Computed values

According to DFT (r2SCAN), NaClF2 in C2/m has a formation energy per atom of -1.74 eV atom⁻¹.
At the r2SCAN+rVV10 level, Ca2BeN2 in I4/mmm shows a formation energy per atom of -1.19 eV atom⁻¹.
According to r2SCAN+rVV10, Al2Mg2SbSe5 in P-3m1 has a formation energy per atom of -1.07 eV atom⁻¹.
At the DFT-PBE level, Gd2LiAsO6 in P2_1/c shows a formation energy per atom of -2.56 eV atom⁻¹.
At the DFT (r2SCAN) level, InPtSc in P-62m (non-spin-polarized) shows a formation energy per atom of -1.03 eV atom⁻¹.
At the DFT (r2SCAN) level, TlSrP in P6_3/mmc shows a formation energy per atom of -0.48 eV atom⁻¹.
According to DFT (r2SCAN), AgNaF3 in Pnma has a formation energy per atom of -1.97 eV atom⁻¹.
According to r2SCANh, rhombohedral TaBiBa2O6 has a formation energy per atom of -2.76 eV atom⁻¹.
At the HSEsol level, Au2RbCsI6 in Cm shows a formation energy per atom of -0.73 eV atom⁻¹.
At the DFT (r2SCAN) level, GaIr2Pa in Pmma shows a formation energy per atom of -0.76 eV atom⁻¹.
According to DFT (r2SCAN), anti-Th3P4-type Bi3Sm4 has a formation energy per atom of -1.00 eV atom⁻¹.
Experiment gives NiSO4 (Cmcm) a formation enthalpy of -872.9 kJ/mol, or -1.508 eV/atom (298.15 K). At the DFT (r2SCAN) level, NiSO4 in Cmcm shows a formation energy per atom of -1.41 eV atom⁻¹.